Simulation summary

Within sX-LDA, RbScGeBr6 in P312 is found to have a calculated smallest direct gap of 3.716 eV.

The (001) face of monoclinic CdFrI₃ in #12 (12.2 Å thick layer) was studied in HSE, where its calculated smallest direct gap equals 4.124 eV.

The (112̄0) face of rhombohedral AlZnAsSe in #160 (6.0 Å thick layer) was studied in r²SCAN, where its calculated smallest direct gap equals 1.363 eV.

The (100) surface of KCd2F5 in Immm (8.7 Å film) was studied in GGA-PBEsol, where its calculated smallest direct gap equals 3.296 eV.

Within HISS, the (010) face of orthorhombic Mg₃S₂Se in #71 (7.9 Å thick layer) is found to have a calculated smallest direct gap of 3.861 eV.

tetragonal SrB₂C₂ in #140 was studied in GAM, where its calculated smallest direct gap equals 0.655 eV.

Within HSE06+D3(BJ), an isolated sheet of monoclinic Sn₂ZrHf₂S₁₀ in #8 (layer count 1) is found to have a calculated smallest direct gap of 2.152 eV and a hole mass (harmonic mean over directions) of 0.406 m_e.

Within HSE, monoclinic PdCsBr₃ in #12 is found to have a calculated smallest direct gap of 2.706 eV and a hole mass (harmonic mean over directions) of 2.080 m_e.

An isolated sheet of rhombohedral GeSbTe₃ in #148 (layer count 1) was studied in HISS, where its calculated smallest direct gap equals 1.838 eV.

A sheet of Pt2Se3Te in C2/m (2 layers) was studied in HSE, where its calculated smallest direct gap equals 0.919 eV.

Within HSE12, monoclinic RhInF₆ in #12 is found to have a calculated smallest direct gap of 4.777 eV.

Within HSE, the (001) surface of InGaAl2O6 in C2/c (5.2 Å film) is found to have a calculated smallest direct gap of 3.078 eV.